First-principles data

Task: estimate the r2SCAN result for RuBC (Amm2) (remark: doubtful: the cell and its end members may not have kept one structure).
Answer: RuB$_{2}$–RuC$_{2}$ mixing energy (Pmmn endmembers as reference) 87.87 meV/atom